Calculations on an ordered monolayer of the amine C4H11N (R-NH2 → RNH2*, R = butyl) on bare hexagonal La2O3(0001) (2.99 molecules per nm², 2 per cell) with r²SCAN+rVV10 on rev-vdW-DF2 geometries (remark: not checked against measurements) yield a SAM formation energy per molecule vs the unfunctionalized surface and gas-phase precursor (negative if exothermic) of -1.06 eV.

Calculations on an ordered monolayer of the carboxylic acid C13H26O2 (R-COOH → RCOO* + H*, R = dodecyl, H* on a surface anion) on bare rutile GeO2(110) (3.74 molecules per nm², 2 per cell) with r²SCAN+rVV10 on rev-vdW-DF2 geometries (remark: not checked against measurements; sensitive to the slab's thickness) yield a SAM formation energy per molecule vs the unfunctionalized surface and gas-phase precursor (negative if exothermic) of -3.17 eV.

Calculations on an ordered monolayer of the sulfonic acid C4H10O3S (R-SO3H → RSO3* + H*, R = butyl, H* on a surface anion) on clean monoclinic ZrO2(001) (2.48 molecules per nm², 2 per cell) with optB88-vdW on rev-vdW-DF2 geometries (remark: not checked against measurements; the surface may rebuild to a lower form; includes a rearrangement of the surface) yield a SAM formation energy per molecule vs the unfunctionalized surface and gas-phase precursor (negative if exothermic) of -3.25 eV.

With BEEF-vdW on rev-vdW-DF2 geometries, we obtain for an ordered monolayer of the phosphonic acid C11H23O3P (R-PO(OH)2 → RPO3H* + ½ H2, R = undec-10-enyl) on bare Ag(111) surface (3.47 molecules per nm², 1 per cell) (remark: not checked against measurements) a SAM formation energy per molecule vs the unfunctionalized surface and gas-phase precursor (negative if exothermic) of -1.40 eV and a work function of the bare surface of 4.68 eV.

Calculations on an ordered monolayer of the phosphonic acid C6H2F5O3P (R-PO(OH)2 → RPO3H* + ½ H2, R = pentafluorophenyl) on bare Al(111) (4.15 molecules per nm², 2 per cell) with BEEF-vdW on rev-vdW-DF2 geometries (remark: not checked against measurements; a thicker slab binds a little more weakly) yield a SAM formation energy per molecule vs the unfunctionalized surface and gas-phase precursor (negative if exothermic) of -2.46 eV.

Calculations on an ordered monolayer of the carboxylic acid C12H25NO2 (R-COOH → RCOO* + H*, R = 11-aminoundecyl, H* on a surface anion) on uncovered (10-10) surface of hexagonal wurtzite-type ZnO (4.47 molecules per nm², 3 per cell) with optB88-vdW on rev-vdW-DF2 geometries (remark: not checked against measurements) yield a SAM formation energy per molecule vs the unfunctionalized surface and gas-phase precursor (negative if exothermic) of -3.42 eV.

With rev-vdW-DF2, we obtain for an ordered monolayer of the phosphonic acid C6H7O3P (R-PO(OH)2 → RPO3H* + ½ H2, R = phenyl) on bare Pd(111) surface (3.81 molecules per nm², 2 per cell) (remark: not checked against measurements; r2SCAN+rVV10's magnetism here may be an artefact) a SAM formation energy per molecule vs the unfunctionalized surface and gas-phase precursor (negative if exothermic) of -1.35 eV, a monolayer formation energy per unit area from the uncoated surface and the gas (negative if favourable) of -5.2 eV/nm² and a work function of the bare surface of 5.58 eV.

With BEEF-vdW on rev-vdW-DF2 geometries, we obtain for an ordered monolayer of the alkyne C20H38 (R-C≡CH → RCC* + ½ H2, R = octadecyl) on bare Ir(111) surface (3.93 molecules per nm², 1 per cell) (remark: not checked against measurements; a thicker slab probably binds a little more strongly) a SAM formation energy per molecule vs the unfunctionalized surface and gas-phase precursor (negative if exothermic) of -2.45 eV.

Calculations on an ordered monolayer of the thiol C2H6S (R-SH → RS* + ½ H2, R = ethyl) on bare Pt(111) surface (4.28 molecules per nm², 2 per cell) with optB88-vdW on rev-vdW-DF2 geometries (remark: not checked against measurements) yield a SAM formation energy per molecule vs the unfunctionalized surface and gas-phase precursor (negative if exothermic) of -1.59 eV.

Calculations on an ordered monolayer of the alkyne C6H10 (C-H* + R-C≡CH → C-CH=CHR*, R = butyl) on diamond(111), with one H on each top C atom (4.56 molecules per nm², 1 per cell) with rev-vdW-DF2 (remark: not checked against measurements) yield a SAM formation energy per molecule vs the unfunctionalized surface and gas-phase precursor (negative if exothermic) of -1.52 eV and a monolayer formation energy per unit area from the uncoated surface and the gas (negative if favourable) of -6.9 eV/nm².

Calculations on an ordered monolayer of the alkene C10H20 (Si-H* + R-CH=CH2 → Si-CH2CH2R*, R = octyl) on H-passivated Si(110) surface with one H per top-layer Si (3.19 molecules per nm², 2 per cell) with optB88-vdW on rev-vdW-DF2 geometries (remark: not checked against measurements) yield a SAM formation energy per molecule vs the unfunctionalized surface and gas-phase precursor (negative if exothermic) of -2.18 eV.

Calculations on an ordered monolayer of the thiol C6HF5S (R-SH → RS* + ½ H2, R = pentafluorophenyl) on bare Ni(111) surface (2.75 molecules per nm², 1 per cell) with optB88-vdW on rev-vdW-DF2 geometries (remark: not checked against measurements; a lower structure may have been missed) yield a SAM formation energy per molecule vs the unfunctionalized surface and gas-phase precursor (negative if exothermic) of -1.99 eV.